DFT results

At the DFT-r2SCAN level, AlCr$_3$Ta$_2$ (R$\bar{3}$m) shows a reflectance (λ = 450 nm) of 58 %, a reflectance (λ = 550 nm) of 60 %, a reflectance (λ = 633 nm) of 60 % and a reflectance (λ = 650 nm) of 60 %.
According to DFT-r2SCAN, AuCu3-type Sn$_3$Th has a reflectance (λ = 450 nm) of 64 %, a reflectance (λ = 550 nm) of 67 %, a reflectance (λ = 633 nm) of 64 % and a reflectance (λ = 650 nm) of 63 %.
At the r²SCAN+rVV10 level, EuKGeS$_4$ (P2$_1$) shows a reflectance (λ = 450 nm) of 16 %, a reflectance (λ = 550 nm) of 13 %, a reflectance (λ = 633 nm) of 13 % and a reflectance (λ = 650 nm) of 13 %.
According to DFT-r2SCAN, SnGaRhNiLa (P4/nmm) has a reflectance (λ = 450 nm) of 45 %, a reflectance (λ = 550 nm) of 53 %, a reflectance (λ = 633 nm) of 57 % and a reflectance (λ = 650 nm) of 57 %.
At the DFT-r2SCAN level, Sn$_4$Rh$_2$Sr$_3$ (C2/m) shows a reflectance (λ = 450 nm) of 42 %, a reflectance (λ = 550 nm) of 46 %, a reflectance (λ = 633 nm) of 47 % and a reflectance (λ = 650 nm) of 47 %.
At the DFT-r2SCAN level, Zr$_3$Hf$_4$ (P6$_3$/m) shows a reflectance (λ = 450 nm) of 58 %, a reflectance (λ = 550 nm) of 61 %, a reflectance (λ = 633 nm) of 58 % and a reflectance (λ = 650 nm) of 58 %.
According to DFT-r2SCAN, SnRu$_4$Hf$_3$ (Pmmm) has a reflectance (λ = 450 nm) of 47 %, a reflectance (λ = 550 nm) of 48 %, a reflectance (λ = 633 nm) of 49 % and a reflectance (λ = 650 nm) of 49 %.
At the DFT-r2SCAN level, Al$_5$ZnHf$_2$ (Pbam) shows a reflectance (λ = 450 nm) of 54 %, a reflectance (λ = 550 nm) of 50 %, a reflectance (λ = 633 nm) of 44 % and a reflectance (λ = 650 nm) of 43 %.
At the DFT-r2SCAN level, Rh$_6$Ce$_2$P (Fm$\bar{3}$m) shows a reflectance (λ = 450 nm) of 56 %, a reflectance (λ = 550 nm) of 56 %, a reflectance (λ = 633 nm) of 49 % and a reflectance (λ = 650 nm) of 49 %.
At the DFT-r2SCAN level, PdRh$_6$Ru (P4/mmm) shows a reflectance (λ = 450 nm) of 77 %, a reflectance (λ = 550 nm) of 81 %, a reflectance (λ = 633 nm) of 82 % and a reflectance (λ = 650 nm) of 82 %.
At the DFT-r2SCAN level, RhNiGe$_2$ (Pmn2$_1$) shows a reflectance (λ = 450 nm) of 51 %, a reflectance (λ = 550 nm) of 52 %, a reflectance (λ = 633 nm) of 54 % and a reflectance (λ = 650 nm) of 54 %.
At the DFT-r2SCAN level, In$_2$PdIr (Fm$\bar{3}$m) shows a reflectance (λ = 450 nm) of 33 %, a reflectance (λ = 550 nm) of 47 %, a reflectance (λ = 633 nm) of 51 % and a reflectance (λ = 650 nm) of 51 %.
At the DFT-r2SCAN level, Al$_4$Cu$_3$PtCa$_2$ (P$\bar{4}$m2) shows a reflectance (λ = 450 nm) of 61 %, a reflectance (λ = 550 nm) of 72 %, a reflectance (λ = 633 nm) of 72 % and a reflectance (λ = 650 nm) of 71 %.
At the r²SCAN+rVV10 level, In$_2$CaSb (I$\bar{4}$m2) shows a reflectance (λ = 450 nm) of 67 %, a reflectance (λ = 550 nm) of 69 %, a reflectance (λ = 633 nm) of 70 % and a reflectance (λ = 650 nm) of 68 %.
According to DFT-r2SCAN, Ag$_3$PdLa$_2$ (Pmm2) has a reflectance (λ = 450 nm) of 42 %, a reflectance (λ = 550 nm) of 48 %, a reflectance (λ = 633 nm) of 55 % and a reflectance (λ = 650 nm) of 58 %.
At the DFT-r2SCAN level, SnAg$_2$Mg (P4/mmm) shows a reflectance (λ = 450 nm) of 74 %, a reflectance (λ = 550 nm) of 68 %, a reflectance (λ = 633 nm) of 64 % and a reflectance (λ = 650 nm) of 63 %.
At the DFT-r2SCAN level, TaTiB$_4$ (P6/mmm) shows a reflectance (λ = 450 nm) of 46 %, a reflectance (λ = 550 nm) of 52 %, a reflectance (λ = 633 nm) of 59 % and a reflectance (λ = 650 nm) of 59 %.
At the DFT-r2SCAN level, Al$_5$Pt$_2$Ca (Immm) shows a reflectance (λ = 450 nm) of 56 %, a reflectance (λ = 550 nm) of 56 %, a reflectance (λ = 633 nm) of 56 % and a reflectance (λ = 650 nm) of 56 %.
At the DFT-r2SCAN level, Pd$_2$ScSi$_2$ (Cmc2$_1$) shows a reflectance (λ = 450 nm) of 43 %, a reflectance (λ = 550 nm) of 48 %, a reflectance (λ = 633 nm) of 52 % and a reflectance (λ = 650 nm) of 52 %.
According to r²SCAN+rVV10, Ba2Pd4AuBi3 (P-4m2) has a reflectance (λ = 450 nm) of 36 %, a reflectance (λ = 550 nm) of 45 %, a reflectance (λ = 633 nm) of 51 % and a reflectance (λ = 650 nm) of 50 %.
At the DFT-r2SCAN level, PdLaGe$_2$ (Cmcm) shows a reflectance (λ = 450 nm) of 45 %, a reflectance (λ = 550 nm) of 50 %, a reflectance (λ = 633 nm) of 50 % and a reflectance (λ = 650 nm) of 51 %.
According to DFT-r2SCAN, CaYPt (C2/m) has a reflectance (λ = 450 nm) of 40 %, a reflectance (λ = 550 nm) of 55 %, a reflectance (λ = 633 nm) of 56 % and a reflectance (λ = 650 nm) of 56 %.
At the DFT-r2SCAN level, Ga$_2$Zn$_2$Ir$_3$ (R$\bar{3}$m) shows a reflectance (λ = 450 nm) of 54 %, a reflectance (λ = 550 nm) of 64 %, a reflectance (λ = 633 nm) of 63 % and a reflectance (λ = 650 nm) of 64 %.
According to DFT-r2SCAN, Sc2IrAg (Fm-3m) has a reflectance (λ = 450 nm) of 34 %, a reflectance (λ = 550 nm) of 41 %, a reflectance (λ = 633 nm) of 52 % and a reflectance (λ = 650 nm) of 52 %.
According to DFT-r2SCAN, Cu$_4$PtPd$_3$ (P4/mmm) has a reflectance (λ = 450 nm) of 55 %, a reflectance (λ = 550 nm) of 57 %, a reflectance (λ = 633 nm) of 63 % and a reflectance (λ = 650 nm) of 63 %.
According to DFT-r2SCAN, BiPd$_3$Ca (Imma) has a reflectance (λ = 450 nm) of 53 %, a reflectance (λ = 550 nm) of 55 %, a reflectance (λ = 633 nm) of 58 % and a reflectance (λ = 650 nm) of 59 %.
At the DFT-r2SCAN level, InZr$_6$Mg (P4/mmm) shows a reflectance (λ = 450 nm) of 51 %, a reflectance (λ = 550 nm) of 54 %, a reflectance (λ = 633 nm) of 59 % and a reflectance (λ = 650 nm) of 60 %.
At the DFT-r2SCAN level, Sc2PtP (Amm2) shows a reflectance (λ = 450 nm) of 52 %, a reflectance (λ = 550 nm) of 47 %, a reflectance (λ = 633 nm) of 43 % and a reflectance (λ = 650 nm) of 42 %.
According to DFT-r2SCAN, Ga$_3$PdSc$_3$ (C2/m) has a reflectance (λ = 450 nm) of 42 %, a reflectance (λ = 550 nm) of 49 %, a reflectance (λ = 633 nm) of 52 % and a reflectance (λ = 650 nm) of 53 %.
According to DFT-r2SCAN, TaTiSi$_2$Sb$_2$ (P4mm) has a reflectance (λ = 450 nm) of 53 %, a reflectance (λ = 550 nm) of 52 %, a reflectance (λ = 633 nm) of 48 % and a reflectance (λ = 650 nm) of 48 %.
At the DFT-r2SCAN level, PdRhTi (P6$_3$/mmc) shows a reflectance (λ = 450 nm) of 58 %, a reflectance (λ = 550 nm) of 63 %, a reflectance (λ = 633 nm) of 60 % and a reflectance (λ = 650 nm) of 59 %.
According to DFT-r2SCAN, Al$_2$Mg$_{15}$Ba$_2$ (R$\bar{3}$m) has a reflectance (λ = 450 nm) of 79 %, a reflectance (λ = 550 nm) of 78 %, a reflectance (λ = 633 nm) of 78 % and a reflectance (λ = 650 nm) of 78 %.